{"formula": "rhombohedral BeCd2ZnS4", "sg": "R3m", "xc": "PET-MAD-S 1.6 (machine-learned potential)", "E_form [eV atom⁻¹]": -0.89}
{"formula": "10H-SiC", "sg": "P3m1", "case": "uniaxial strain ε = -0.5% along [0001]", "experiment": "unstrained SiC (cubic, F-43m): smallest direct gap = 6.0 eV (300 K)", "xc": "GFN1-xTB (tight binding)", "calculated direct gap E_g,dir [eV]": 2.999}
{"formula": "tetragonal ScCuOTe", "sg": "P4/nmm", "xc": "PET-OMat-S (machine-learned potential)", "bulk modulus K [GPa]": 75}
{"formula": "tetragonal ThSiSe", "sg": "I4/mmm", "case": "strained +3% in shear between [110] and [001]", "xc": "WC", "near-Fermi-level density of states (DOS, window half-width ≈ 0.2 eV) [states/eV per atom]": 0.169}
{"formula": "trigonal HfVPtS6", "sg": "P3m1", "case": "at the lattice parameters of HfNbPtS6", "xc": "PBEsol+SOC", "near-Fermi-level density of states (DOS, window half-width ≈ 0.2 eV) [states/eV per atom]": 0.282, "largest local spin magnetic moment μ_spin [μ_B]": 1.143, "magnitude of the largest atomic orbital magnetic moment [μ_B]": 0.015}
{"formula": "C54-TiSi2", "case": "-0.8% (100) biaxial strain", "experiment": "unstrained TiSi2 (C54, Fddd): resistivity = 15 μΩ cm (approximate)", "xc": "DFT-r2SCAN", "electrical resistivity at 300 K [uOhm cm]": 10.6}
{"formula": "SrYAl4", "sg": "F-43m", "case": "+1% biaxial strain in the (110) plane, other dimensions held", "xc": "OFR2", "near-Fermi-level density of states (DOS, window half-width ≈ 0.2 eV) [states/eV per atom]": 0.573, "ΔE vs. the undeformed cell [meV per atom]": 1.800, "average in-plane stress (σ_xx + σ_yy)/2 (tensile > 0) [GPa]": 1.587}
{"formula": "rhombohedral MgPb2Zn2S5", "sg": "R3m", "xc": "DFT-PBEsol", "D_calc [g/cm^3]": 6.125, "⟨d_NN⟩ [Å]": 2.636, "lattice constant a [Å]": 3.787, "c-axis length [Å]": 47.79, "average Zn-site bond length (6 nearest neighbors) [Å]": 2.561}